| compound | space group | experiment | method | result |
|---|---|---|---|---|
| La2O5Sn | P21/c, no. 14 | - | r2SCAN+rVV10 | density 7.17 g/cm³; energy above competing phases 35 meV/atom; cohesive energy 6.39 eV/atom |
| BaSb2Sn2 | P63/mmc, no. 194 | - | r2SCAN+rVV10 | density 6.06 g/cm³; energy above competing phases 24 meV/atom; cohesive energy 3.47 eV/atom; states at Fermi level 0.01 per eV per atom |
| Y2WN4 | P21/c | - | r²SCAN | density 7.02 g/cm³; energy above competing phases -8 meV/atom; cohesive energy 6.49 eV/atom |
| Cu4O4V | C2/m, no. 12 | - | r2SCAN+U | density 5.63 g/cm³; energy above competing phases 134 meV/atom; states at Fermi level 0.21 per eV per atom |
| Al2O3 | P4/m, no. 83 | Al2O3 (phase not stated): density 3.99 g/cm³ (298 K, hexagonal), cohesive energy 3076 kJ/mol (298.15 K, enthalpy of atomisation at 298 K) | r²SCAN | density 3.06 g/cm³; energy above competing phases 138 meV/atom; cohesive energy 6.31 eV/atom |
| BiOY | P-1, no. 2 | - | r2SCAN+rVV10 | density 7.97 g/cm³; energy above competing phases 40 meV/atom; cohesive energy 5.70 eV/atom; states at Fermi level 0.19 per eV per atom |
| Ni2ScSi2 | I4/mmm, no. 139 | - | r²SCAN | density 5.29 g/cm³; energy above competing phases -36 meV/atom; cohesive energy 5.34 eV/atom; states at Fermi level 0.68 per eV per atom |
| Au2BaPt3Sr3 | Cmcm, no. 63 | - | r²SCAN | density 9.37 g/cm³; cohesive energy 4.30 eV/atom; states at Fermi level 0.338 per eV per atom |
| AgAsSe3 | C2, no. 5 | - | r2SCAN+rVV10 | density 5.12 g/cm³; energy above competing phases 38 meV/atom; cohesive energy 2.95 eV/atom |
| TlBa2IrTa2O9 | P-3m1 | - | r²SCAN | density 9.77 g/cm³; energy above competing phases 48 meV/atom; cohesive energy 6.24 eV/atom |
| Mo3C2P | P-6m2 | - | r²SCAN | density 8.17 g/cm³; energy above competing phases 107 meV/atom; cohesive energy 6.15 eV/atom; states at Fermi level 0.33 per eV per atom |
| NbFe6Ga5 | Cmmm | - | BEEF-vdW | density 8.34 g/cm³; states at Fermi level 0.84 per eV per atom |
| Ni2SSe | P21/m, no. 11 | - | r2SCAN+rVV10 | density 6.15 g/cm³; energy above competing phases 17 meV/atom; cohesive energy 4.32 eV/atom; states at Fermi level 0.50 per eV per atom |
| B4H15Li3 | P1, no. 1 | - | r²SCAN | density 0.72 g/cm³; energy above competing phases 34 meV/atom; cohesive energy 3.23 eV/atom |
| Mo4Te3 | Cccm, no. 66 | - | r2SCAN+rVV10 | density 7.89 g/cm³; energy above competing phases 225 meV/atom; cohesive energy 4.50 eV/atom; states at Fermi level 0.56 per eV per atom |
| GaMoNiO4 | Imma, no. 74 | - | r2SCAN+U | density 6.25 g/cm³; energy above competing phases 17 meV/atom |